DFT results

formula & space group & case & functional & surface energy per unit area [J m⁻²] & measured \\
\hline
orthorhombic Ca$_2$SrZn$_4$(101) & Immm & terminated by half a layer of Sr, with Ca beneath & r²SCAN & 0.72 & - \\
cubic FeN(110) & F$\bar{4}$3m & FeN-terminated, with FeN beneath & r²SCAN & 1.72 & - \\
hexagonal GeYZn(10$\bar{1}$4) & P6$_3$/mmc & Zn-terminated, with Ge, Ge, Zn and 4 Y beneath & r²SCAN & 1.19 & - \\
monoclinic La$_2$O$_6$RhSc(010) & P2$_1$/c & terminated by 2 O, with La beneath & r²SCAN & 1.46 & - \\
orthorhombic Ti(021) & Cmcm & Ti-terminated, with Ti and Ti beneath & r²SCAN & 2.23 & Ti (phase not stated): mean surface energy 1.7 J/m² (high temperature, printed temperature unit doubtful) \\
topaz (Al$_2$F$_2$O$_4$Si) & - & (100) surface, terminated by half a layer of O$_2$F$_4$, with 2 Al beneath & r²SCAN & 1.77 & - \\
ZnNiO2 & R-3m & (10-14) surface, ending in ZnNiO2 over ZnNiO2 & r²SCAN+U & 0.98 & - \\
Zr4PSe5 & C2/m & (100) surface, ending in 2 Se over Zr & r²SCAN & 0.37 & - \\
Ca2MgAl2Si3O12 & P-1 & (001) surface, ending in O over O and O & r²SCAN & 1.30 & - \\
monoclinic CuNb$_2$O$_6$(010) & P2$_1$/c & terminated by half a layer of Cu, with O, O, Nb, O, O, Nb, O, O and Cu beneath & r²SCAN & 0.86 & - \\
rhombohedral BaCa$_6$O$_{17}$P$_4$(11$\bar{2}$6) & R$\bar{3}$m & terminated by half a layer of O, with Ca, O, half a layer of O and O beneath & r²SCAN & 0.89 & - \\
trigonal CF$_2$La$_2$(01$\bar{1}$1) & P$\bar{3}$m1 & F-terminated, with La beneath & r²SCAN & 0.61 & - \\
orthorhombic Al$_5$NaO$_{12}$Ti$_2$(100) & Pbam & O-terminated, with Ti, Al and 2 O beneath & r²SCAN & 1.94 & - \\
SrBeF4 & P21/c & (11-1) surface, ending in F (out of 3 F) over 2 F (out of 3 F) and Sr & r²SCAN & 0.50 & - \\
cubic AlCa$_3$O(110) & Pm$\bar{3}$m & terminated by half a layer of Ca, with CaAlO beneath & r²SCAN & 0.87 & - \\
trigonal Cu$_2$Eu$_3$P$_4$Zn$_2$(0001) & P$\bar{3}$m1 & Zn-terminated, with P beneath & r²SCAN & 0.61 & - \\